Calculated properties

| Compound | Symmetry | Functional | Remark | Excess enthalpy over a mechanical mixture of Fm3̄m Li₂O and Fm3̄m Na₂O [meV/atom] |
|---|---|---|---|---|
| Na7LiO4 | P-43m | LDA (VWN) | doubtful: it includes the strain energy of another functional's geometry | 44.22 |
| Li₃Na₅O₄ | P4̄3m, #215 | SCAN | doubtful: it includes the strain energy of another functional's geometry | 109.1 |